Calculated properties

## trigonal Hf10Ga6N (space group P-31m, No. 162)
BEEF-vdW results
remark: doubtful: it includes the strain energy of another functional's geometry
ΔH_f: -0.61 eV atom⁻¹

## trigonal ZrTiSnS6 (space group P3m1, No. 156), tantalum at the titanium position (Ta_Ti), 1/4 substitution
r2SCAN+D3(BJ) results
energy of substitution: 0.85 eV

## rhombohedral Hf2AsP (space group R3m, No. 160), scandium at the hafnium position (Sc_Hf) (site 2 of 2), 1/26 substitution
BEEF-vdW results
remark: doubtful: it includes the strain energy of another functional's geometry
energy of substitution: -0.34 eV

## Sn3S4Se2, phosphorus at the selenium position (P_Se) in a sheet, 25% P substitution
PBEsol+D3 results
remark: doubtful
total spin magnetic moment of the cell: 0.328 Bohr magnetons
maximum local spin moment: 0.052 Bohr magnetons